Computed values

Crystal	Symmetry	Case	Functional	Remark	Density of electronic states g(E) within roughly 0.2 eV on either side of the Fermi level [states/eV per atom]
intermetallic Pd3Au4	Immm	(010) face, 9.8 Å thick layer	optB88-vdW	-	0.701
intermetallic Pd4Au3Sn	I4/mmm	(100) face, 8.4 Å thick layer	rev-vdW-DF2	doubtful	0.387
intermetallic CaLaCuGa	F-43m	(110) face, 5.1 Å thick layer	HSE12s	-	0.761
intermetallic Ag8Cu	-	slab model of the (001) surface, approx. thickness: 11 Å, orientation: {311} (parent cubic basis), substitution: Hg for outermost Ag	AM05	-	0.268
intermetallic PtCu4	-	slab model of the (001) surface, ca. 7 Å thick, outermost copper exchanged for silver	GGA-PBEsol	-	0.352
hafnium cobalt germanide HfCoGe	Pnma	(100) face, 6.4 Å thick layer	GGA-PBEsol	-	0.736
hafnium ruthenium antimonide HfRuSb	F-43m	(110) face, 17.7 Å thick layer	HSE06 hybrid DFT	-	0.744
intermetallic Ti2Mo2Ru	I4/mmm	(110) face, 6.5 Å thick layer	GGA-PBEsol	-	0.901
BaPtAl2	Cmcm	(001) surface, 7.3 Å film	r2SCAN meta-GGA	doubtful	0.680
intermetallic V2Ir3Al	P4/mmm	(110) face, 7.9 Å thick layer	r2SCAN meta-GGA	-	0.961
intermetallic ZrCuSn	P6_3mc	(11-20) face, 6.6 Å thick layer	HISS	-	0.598
rhodium copper selenide RhCuSe4	P2/m	-	r2SCAN meta-GGA	-	0.150